Computed values

## Nb2W2SSe7 [P3m1], neutral Nb vacancy (site 1 of 2), 48-atom cell, from the pure elements
DFT (r2SCAN) results
remark: doubtful: it includes the strain energy of another functional's geometry
defect formation energy: 4.18 eV

## GaAl7N8 [Pm], C substituting for N (site 2 of 8), 12.5% C
PBE+D3(BJ) results
remark: doubtful
calculated widest gap near the Fermi level: 2.588 eV

## WSn₂ [P6₂22, hexagonal], (0001) facet, 12.5 Å film
PBEsol+SOC results
remark: doubtful: it includes the strain energy of another functional's geometry
surface energy: 1.00 J/m2

## FeAsS [P2₁/c, monoclinic]
hybrid DFT (HSE06) results
remark: doubtful
calculated smallest direct gap: 1.607 eV
lab value: band gap 0.78 eV

## TaSi3C4 [P3m1], neutral C vacancy (site 1 of 4), 32-atom cell
DFT-PBEsol results
mean outward shift of the defect site's first shell of neighbours: -0.176 Å
largest shift of a host atom: 0.204 Å

## Sn₂GeSeTe₂ [P3m1, trigonal], (112̄0) facet, 8.5 Å film
DFT-PBEsol results
surface energy: 0.32 J/m2

## V3Co [Pm-3n], neutral V-on-Co antisite, 32-atom cell, Co-rich
MACE-MPA-0 (machine-learned potential) results
defect formation energy: 1.06 eV

## RuNiGe₂ [Pmn2₁, orthorhombic]
SevenNet-l3i5 (machine-learned potential) results
remark: without LO-TO splitting
top optical phonon: 265 cm-1

## ordered ScAuSn₀.₅Ge₀.₅ [P4̄m2, tetragonal], Pb_Au, 25% Pb
DFT (r2SCAN) results
calculated gap between filled and empty levels: 0.000 eV

## SnGeSi4O12 [C2]
HSE06@PBE results
calculated band gap: 5.51 eV

## HgAlInSe₄ [C2, monoclinic]
PET-OMAD-S (machine-learned potential) results
volume: 27.1 Å³/atom

## ordered Cs₀.₅K₁.₅AgBi [Pm, monoclinic]
DFT-PBE results
remark: doubtful
hole mass (harmonic mean over directions): 2.104 m_e